crystal	space group	case	method	refractive index n at 589 nm (below the direct band gap)	Δn at 589 nm (for hν < direct Eg)
Cu₂O₂Sr	I4₁/amd	gap: HSE06, wavelength: 589, thickness: 500	r2SCAN with independent particles and HSE06's gap, at 589 nm	2.35	0.078